Calculated properties

Compound	Symmetry	Theory	CIELAB lightness L*	CIELAB red-green coordinate a*	Yellowness (b*)	C*
KCd4Sb3	R-3m	r2SCAN+rVV10	72	-4	-8	9
La2PdSi3	P6/mmm	r2SCAN	74	0.00	1	1
LaRh2SbP	P4/nmm	r2SCAN	72	4	0.00	4
Sc4Zr	I4/m	r2SCAN	78	-1	5	5
YPt3Si	P4mm	r2SCAN	80	1	5	5
NaVTe2	C2/m	r2SCAN+rVV10	62	-1	-3	3
InSb2Se3	P-3m1	r2SCAN+rVV10	72	4	-4	6
SrAuBi3	Pmn21	r2SCAN+rVV10	79	-3	4	5
ScPtIn4	Cmcm	r2SCAN	84	0.00	0.00	0.00
MnCoAs2	P-3m1	r2SCAN	78	0.00	6	6
Rh4CuAl3	Pmmm	r2SCAN	79	-1	4	4
La4PTe2Se	P2/m	r2SCAN+rVV10	49	-8	-11	13
La2Pd3AuZn4	P-4m2	r2SCAN	81	-5	9	10
Ca2ScPt3Si4	P-4m2	r2SCAN	77	3	0.00	3
TaVNiIr	Pmmm	r2SCAN	82	0.00	4	4
Ru2Ir	Pnma	r2SCAN	87	-2	-3	4
bismuth-II	-	r2SCAN+rVV10	91	-1	3	3
ScNiIn	P-62m	r2SCAN	79	1	4	4
Zr3Ni2Zn3	P-62m	r2SCAN	80	1	0.00	1
YIrAl4Si2	P4/mmm	r2SCAN	79	-1	5	5
Rh2AuSn	Fm-3m	r2SCAN	77	5	7	8
Y5PSe4	I4/mmm	r2SCAN	60	21	27	35
ordered Sn0.2Ge0.8Se	C2/m	r2SCAN	87	-5	1	5
TiNiGa	P63/mmc	r2SCAN	78	0.00	2	2
La2Ru2In3	P-1	r2SCAN	77	0.00	2	2
CeRh2B2C	I4/mmm	r2SCAN	79	0.00	6	6
Y6Ru5Au	Immm	r2SCAN	73	6	7	9
CaMg3In4	P4/mmm	r2SCAN	89	4	2	4
Ti3Te4Se2	P3m1	r2SCAN+rVV10	66	-3	2	4
Mg3Ru2PtSn3	P-62m	r2SCAN	72	2	3	4
La5HgTe4	I4/m	r2SCAN+rVV10	57	16	7	17
ScNi4P3	P4/mmm	r2SCAN	73	-2	-2	3